- bare C54-phase TiSi<sub>2</sub>(001), surface Ti atom (bonded to 8 Si, and to O of the adsorbate; level with the adsorbate-free surface's top heavy atom) beside intact adsorbed H2O, 0.64 nm⁻² coverage: r2SCAN on r2SCAN+rVV10 geometries (remark: the thin slab distorts; the surface is metastable, as it has a lower form) ground-state Bader charge of Ti 1.32 e, Q<sub>Bader</sub> of Ti (final state, incl. core-hole charge) 0.92 e
- pristine anatase TiO<sub>2</sub>(101), surface Ti atom (bonded to 5 O, and to Cl of the adsorbate; 0.4 Å below the adsorbate-free surface's top heavy atom) beside reacted SiMe3Cl (split into C3H9Si (on O) and Cl (on Ti)), 0.86 nm⁻² coverage: r2SCAN on r2SCAN+rVV10 geometries (remark: other products may be lower) ground-state Bader charge of Ti 2.27 e, Q<sub>Bader</sub> of Ti (final state, incl. core-hole charge) 2.05 e
- bare, unpassivated (100) TiN, surface Ti atom (bonded to 5 N, and to 2 C of the adsorbate; 0.3 Å above the adsorbate-free surface's top heavy atom) beside intact adsorbed tricarbonyl(2,3-dimethylbutadiene)ruthenium, 0.86 nm⁻² coverage: r2SCAN on r2SCAN+rVV10 geometries ground-state Bader charge of Ti 1.82 e, Q<sub>Bader</sub> of Ti (final state, incl. core-hole charge) 1.45 e